When the (010) surface plane of baddeleyite (ZrO₂) (film thickness 10.4 Å) is calculated with r2SCAN meta-GGA, the average nearest-neighbor distance is 2.041 Å, the geometric slab thickness excluding atomic radii is 9.457 Å and the shortest nearest-neighbor distance is 1.924 Å.